cubic PdNi (space group Pm-3m, no. 221); MACE-MPA-0 (machine-learned potential); V/N: 13.4 Å^3/atom
trigonal ZrMoN2 (space group P-3m1, no. 164), +1% isotropic strain within the (11-20) plane; GGA-PBE; density of states within about 0.2 eV of the Fermi energy: 0.329 states/eV per atom; energy relative to the unstrained structure: 3.842 meV atom⁻¹; average of the two in-plane principal stresses (tension taken as positive): 5.910 GPa
hcp copper; GGA-PBE (remark: without LO-TO splitting); highest optical phonon frequency at Γ: 257 1/cm
wurtzite aluminum nitride (space group P6_3mc, no. 186), lattice parameters set to GaN values; r2SCAN0; theoretical band gap: 5.64 eV; vs experimental value: unstrained AlN (hexagonal, P63mc): band gap = 5.9 eV (293 K)
tetragonal InAlSb2 (space group P-4m2, no. 115), +2.4% strain along [001], no Poisson relaxation; GGA-PBE (remark: doubtful: the gap is so narrow that the bands may be crossed or inverted); theoretical smallest direct gap: 0.059 eV
tetragonal RuCuNb2 (space group P4/mmm, no. 123); GGA-PBEsol; mean ρ0 × λ over crystal directions: 9.903 10⁻¹⁶ Ω m²; (ρλ)_ab: 7.984 10⁻¹⁶ Ω m²; ρλ along the c-axis: 19.07 10⁻¹⁶ Ω m²; Voigt-Reuss-Hill Poisson ratio ν_VRH: 0.382; polycrystalline P-wave velocity: 5.412 km/s; polycrystalline shear wave velocity: 2.365 km/s
tetragonal Ba4Al2TaNbO12 (space group I4/mmm, no. 139); r2SCAN+rVV10; single-crystal elastic constant C33: 251.7 GPa; single-crystal elastic constant C44: 133.5 GPa
Pd2Ni3 (space group Immm), no spin; WC (remark: doubtful: it includes the strain energy of another functional's geometry); energy with respect to the ferromagnetically initialized state: 19.22 meV per Ni atom
MoSeTe (space group P-3m1); GGA-PBE; theoretical band gap: 0.32 eV
cubic K6NI3 (space group Fm-3m, no. 225); PBE+D3 (remark: doubtful: it includes the strain energy of another functional's geometry); ΔHf: -0.85 eV/atom
HfSiC2 (space group P63mc); GGA-PBEsol; single-crystal elastic constant C13: 127.7 GPa; single-crystal elastic constant C33: 267.7 GPa; single-crystal elastic constant C44: 29.91 GPa; Voigt-Reuss-Hill Poisson ratio ν_VRH: 0.354; polycrystalline P-wave velocity: 5.809 km/s; polycrystalline shear wave velocity: 2.764 km/s
SnGe (space group P63mc); GGA-PBEsol (remark: doubtful: it includes the strain energy of another functional's geometry); total energy with respect to the I-4m2 structure: -63.74 meV atom⁻¹